First-principles data

PBEsol on r²SCAN+rVV10 geometries run on Mn in place of Zn at the 180° domain wall on (21-30) in wurtzite ZnO, an IDB* with a kink every 2½ cells, whose step moves those kinks, charge 0, one defect per 89 Å² of wall (remark: not checked against measurements) finished: binding energy to the wall (positive if they attract) = 0.014 eV, size of its energy difference between the two domains = 0.000 eV